crystal	symmetry	system	theory	remark	result
Ag5Au7	C2/m, #12	Pb dopant on an Ag site (Pb_Ag) (next to 5 Ag and 7 Au), 1 of 15 replaced	DFT (PBEsol)	-	electronic density of states near the Fermi level (within about 0.4 eV) 0.275 states/eV per atom
Sn4Y3	Cmcm, #63	-	PET-MAD-S 1.6 (machine-learned potential)	-	Debye temperature from elastic constants 256.5 K
CuAl7	P1	neutral Al vacancy (next to 11 Al and 1 Cu), 32-atom cell, Cu-rich	DFT-LDA	doubtful: it includes the strain energy of another functional's geometry	E_form 0.57 eV
Au5In2Sb2	P-3m1, #164	(11-20) surface, film 8.2 angstroms in thickness	r2SCAN meta-GGA	doubtful: the cells may differ in a second way, such as a distortion that only some of them made, so their differences needn't come from the stated change	work function φ 4.32 eV
Ta4Ru	I4/m	(100) surface, 10.8 Å film	r²SCAN+D3(BJ)	-	work function φ 3.83 eV
Si9Sn	Cm, #8	Ge dopant on a Si site (Ge_Si) (site 1 of 5), 1 of 27 replaced	HSE06 hybrid DFT	doubtful: the k-points may have missed a band edge, or a crossing of bands	computed largest Eg near the Fermi energy 0.758 eV; computed energy gap between occupied and unoccupied states 0.758 eV
Sc2SeTe	P63/mmc, #194	(11-20) surface, film 7.8 angstroms in thickness	r2SCAN meta-GGA	-	work function φ 3.38 eV
CrITe2	C2/m, #12	neutral Cr vacancy defect (Vac_Cr), 24 atoms/cell	r²SCAN+D3(BJ)	doubtful	cell spin magnetic moment 12 μ_B; largest local magnetic moment (spin contribution) 3.282 μ_B
CoGeV	Pnma, #62	-	r2SCAN meta-GGA	-	cell parameter a 6.019 Å; b-axis lattice constant 3.634 Å; c-axis length 6.899 Å; mass density 8.033 g/cm³; average distance from each atom to its closest neighbor 2.375 Å; shortest interatomic distance 2.296 Å
HfSbSc	P4/nmm, #129	Mg dopant on a Sc site (Mg_Sc), 1 of 8 replaced	DFT (PBEsol)	-	energy of substitution 1.01 eV
CuZnGaSe3	Cm	(010) surface, 7.9 Å film	DFT-LDA	doubtful: it includes the strain energy of another functional's geometry	γ_surf 0.55 J/m2
Ti4C2GeSn	P-6m2	-	DFT (PBEsol)	-	electronic density of states near the Fermi level (within about 0.2 eV) 0.415 states/eV per atom; polycrystalline shear modulus in the Voigt-Reuss-Hill approximation 111.8 GPa; Young's modulus (Voigt–Reuss–Hill average) 271.6 GPa; elastic stiffness c11 301.2 GPa; elastic stiffness c12 81.50 GPa; elastic stiffness c13 90.29 GPa
CoCuTi2	P4mm, #99	-	DFT (PBEsol)	-	electronic density of states near the Fermi level (within about 0.4 eV) 1.073 states/eV per atom; spin polarization P close to the Fermi level -14.49 %; largest local magnetic moment (spin contribution) 0.670 μ_B
AuSiY	P-62m, #189	(10-10) surface, film 12.0 angstroms in thickness	r2SCAN meta-GGA	-	γ_surf 1.59 J/m2
CdGeN2	Pna21, #33	(010) surface, film 10.3 angstroms in thickness	HSEsol+SOC	-	computed electronic band gap 2.11 eV
GeSe2	I-42d, #122	Si dopant on a Ge site (Si_Ge), 1 of 16 replaced	r²SCAN+D3(BJ)	-	energy of substitution -0.61 eV
CHfSiZr	-	slab model of the (110) surface, slab thickness of about 12 Å, surface indexed in the ordered cell	HSE06 hybrid DFT	doubtful	work function φ 4.71 eV
Br5CsRb4	Immm, #71	(100) surface, film 9.8 angstroms in thickness	HSE06 hybrid DFT	-	computed lowest direct band-gap energy E_dir 4.827 eV
Lu2Cu2SrPbSe6	Amm2	-	DFT-LDA	doubtful: it includes the strain energy of another functional's geometry	ΔEf -1.26 eV per atom
Ti2RhC	R-3m	(11-20) surface, 5.9 Å film	HSE12	doubtful: it includes the strain energy of another functional's geometry	γ_surf 2.49 J/m2
U2Ir2Sn	P4/mbm	neutral Ir-on-Sn antisite, 30-atom cell	DFT (PBEsol)	-	average outward breathing displacement of the defect's nearest neighbours -0.045 Å; displacement d_max of the most displaced host atom 0.085 Å
CoMoNb2	P4/mmm, #123	-	DFT (PBEsol)	-	computed electronic band gap 0.00 eV
Fe2RhAu	P4/mmm	Ag substituting for Au, 1 in 8	r2SCAN meta-GGA	-	cell parameter a 3.883 Å; c-axis length 3.724 Å; ⟨dNN⟩ (dopant site, 12-fold coordination) 2.709 Å; per-atom volume change ΔV/V0 -0.071 %
Hg3MgTe5Zn	Cm, #8	I dopant on a Te site (I_Te) (site 3 of 5), 1 of 15 replaced	r2SCAN meta-GGA	-	cell parameter a 8.012 Å; b-axis lattice constant 4.625 Å; c-axis length 18.95 Å; ⟨dNN⟩ (dopant site, 4-fold coordination) 3.151 Å; per-atom volume change ΔV/V0 3.000 %
A15 RhV3	-	-	BLYP	-	electronic density of states near the Fermi level (within about 0.4 eV) 1.014 states/eV per atom
N4Ti3Zr	I4/mmm, #139	(100) surface, film 6.5 angstroms in thickness	r2SCAN meta-GGA	-	electronic density of states near the Fermi level (within about 0.2 eV) 0.364 states/eV per atom
CsTlIn2I4	P2/m	Rb substituting for Cs, 1 in 4	r2SCAN meta-GGA	-	cell parameter a 8.794 Å; b-axis lattice constant 5.074 Å; c-axis length 8.822 Å; ⟨dNN⟩ (dopant site, 6-fold coordination) 3.623 Å; per-atom volume change ΔV/V0 -1.002 %
HfN4TiZr2	I-4m2, #119	neutral antisite Zr on the Ti sublattice (Zr_Ti), 32 atoms/cell	r2SCAN meta-GGA	-	average outward breathing displacement of the defect's nearest neighbours 0.049 Å; displacement d_max of the most displaced host atom 0.053 Å
Mo2S8TaZr	Pmm2, #25	Bi dopant on a Mo site (Bi_Mo) (site 1 of 2), 1 of 4 replaced	r²SCAN+SOC	-	electronic density of states near the Fermi level (within about 0.4 eV) 0.416 states/eV per atom
Br2CdCl2Rb2	I4/mmm, #139	(001) surface, film 8.4 angstroms in thickness	r²SCAN+D4	-	valence band maximum below the vacuum level 6.22 eV
orthorhombic PtSi	Pnma	Pd substituting for Si, 1 in 16	HSE06 hybrid DFT	-	electronic density of states near the Fermi level (within about 0.4 eV) 0.175 states/eV per atom
FeRh4Si2	R-3m, #166	-	DFT (PBEsol)	-	magnetization M 0.58 μB per atom